Calculated properties

| compound | case | method | remark | electron energy at the ionization cross section maximum [eV] |
|---|---|---|---|---|
| gaseous InFBr | name: bromofluoroindium | binary-encounter-Bethe (BEB) theory on G0W0 levels//ωB97X-D3(BJ) | not checked against measurements | 78 |
| gaseous GeH3Et | name: ethylgermane | binary-encounter-Bethe (BEB) theory on G0W0 levels//ωB97X-D3(BJ) | not checked against measurements | 66 |
| gaseous SbO2(OH) | name: hydroxodioxoantimony | binary-encounter-Bethe (BEB) theory on G0W0 levels//ωB97X-D3(BJ) | not checked against measurements | 86 |
| gaseous Si(nPr)(OMe)2 | name: dimethoxo(propyl)silicon | binary-encounter-Bethe (BEB) theory on G0W0 levels//ωB97X-D3(BJ) | not checked against measurements | 76 |
| gaseous InMe3(OH2) | name: aquatrimethylindium | binary-encounter-Bethe (BEB) theory on G0W0 levels//ωB97X-D3(BJ) | not checked against measurements | 74 |
| gaseous cyclohexene | - | binary-encounter-Bethe (BEB) theory on G0W0 levels//ωB97X-D3(BJ) | not checked against measurements | 72 |
| gaseous PCl2(OtBu) | name: (tert-butoxy)dichlorophosphine | binary-encounter-Bethe (BEB) theory on G0W0 levels//ωB97X-D3(BJ) | not checked against measurements | 73 |
| gaseous Sb(iPr)Cl2 | name: dichloro(isopropyl)antimony | binary-encounter-Bethe (BEB) theory on G0W0 levels//ωB97X-D3(BJ) | not checked against measurements | 66 |
| gaseous GaBr3(C2H4) | name: tribromo(ethylene)gallium | binary-encounter-Bethe (BEB) theory on G0W0 levels//ωB97X-D3(BJ) | not checked against measurements | 65 |
| gaseous NSi2H6 | name: disilylaminyl radical | binary-encounter-Bethe (BEB) theory on G0W0 levels//ωB97X-D3(BJ) | not checked against measurements | 65 |
| gaseous C2F5CN | name: pentafluoropropionitrile | binary-encounter-Bethe (BEB) theory on G0W0 levels//ωB97X-D3(BJ) | not checked against measurements | 112 |
| gaseous ZnCl(OtBu) | name: (tert-butoxo)chlorozinc | binary-encounter-Bethe (BEB) theory on G0W0 levels//ωB97X-D3(BJ) | not checked against measurements | 80 |
| gaseous Al(O2CH)2 | name: bis(formato)aluminium | binary-encounter-Bethe (BEB) theory on G0W0 levels//ωB97X-D3(BJ) | not checked against measurements | 88 |
| gaseous SnMeCl | name: chloro(methyl)tin | binary-encounter-Bethe (BEB) theory on G0W0 levels//ωB97X-D3(BJ) | not checked against measurements | 60 |
| gaseous As(NH2)(OtBu)2 | name: aminobis(tert-butoxy)arsine | binary-encounter-Bethe (BEB) theory on Hartree-Fock orbitals with an ωB97M-V threshold | not checked against measurements | 79 |
| gaseous AlMe(nBu) | name: butyl(methyl)aluminium | binary-encounter-Bethe (BEB) theory on G0W0 levels//ωB97X-D3(BJ) | not checked against measurements | 66 |
| gaseous (CH2SiH2)3 | name: 1,3,5-trisilacyclohexane | binary-encounter-Bethe (BEB) theory on G0W0 levels//ωB97X-D3(BJ) | not checked against measurements | 64 |
| gaseous Sn(OtBu)2 | name: bis(tert-butoxo)tin | binary-encounter-Bethe (BEB) theory on G0W0 levels//ωB97X-D3(BJ) | not checked against measurements | 74 |
| gaseous AlH2(NMe2) | name: (dimethylamido)dihydridoaluminium | binary-encounter-Bethe (BEB) theory on G0W0 levels//ωB97X-D3(BJ) | not checked against measurements | 68 |
| gaseous AsO2I | name: iododioxoarsenic | binary-encounter-Bethe (BEB) theory on G0W0 levels//ωB97X-D3(BJ) | not checked against measurements | 74 |
| gaseous SiMe2(nBu) | name: butyldimethylsilicon | binary-encounter-Bethe (BEB) theory on G0W0 levels//ωB97X-D3(BJ) | not checked against measurements | 68 |
| gaseous Si(nPr)(OMe) | name: methoxo(propyl)silicon | binary-encounter-Bethe (BEB) theory on G0W0 levels//ωB97X-D3(BJ) | not checked against measurements | 71 |
| gaseous BH3(OMe2) | name: (dimethyl ether)trihydridoboron | binary-encounter-Bethe (BEB) theory on G0W0 levels//ωB97X-D3(BJ) | not checked against measurements | 75 |
| gaseous Hguan | name: N,N'-diisopropyl-N'',N''-dimethylguanidine | binary-encounter-Bethe (BEB) theory on G0W0 levels//ωB97X-D3(BJ) | not checked against measurements | 74 |
| gaseous Mg(allyl) | name: (allyl)magnesium | binary-encounter-Bethe (BEB) theory on G0W0 levels//ωB97X-D3(BJ) | not checked against measurements | 59 |
| gaseous Al(NH2)2 | name: diamidoaluminium | binary-encounter-Bethe (BEB) theory on G0W0 levels//ωB97X-D3(BJ) | not checked against measurements | 66 |
| gaseous Ge(SiH3) | name: (silyl)germanium | binary-encounter-Bethe (BEB) theory on G0W0 levels//ωB97X-D3(BJ) | not checked against measurements | 50 |
| gaseous Sn(NMe2)4 | name: tetrakis(dimethylamido)tin (TDMASn) | binary-encounter-Bethe (BEB) theory on G0W0 levels//ωB97X-D3(BJ) | not checked against measurements | 72 |
| gaseous Ge(tBu)Cl3 | name: (tert-butyl)trichlorogermane | binary-encounter-Bethe (BEB) theory on G0W0 levels//ωB97X-D3(BJ) | not checked against measurements | 70 |
| gaseous Ge(dmae)2 | name: bis(2-dimethylaminoethoxo)germanium | binary-encounter-Bethe (BEB) theory on Hartree-Fock orbitals with an ωB97M-V threshold | not checked against measurements | 78 |
| gaseous P(OMe)2 | name: dimethoxophosphorus | binary-encounter-Bethe (BEB) theory on G0W0 levels//ωB97X-D3(BJ) | not checked against measurements | 78 |
| gaseous SiH2Me | name: dihydrido(methyl)silicon | binary-encounter-Bethe (BEB) theory on G0W0 levels//ωB97X-D3(BJ) | not checked against measurements | 62 |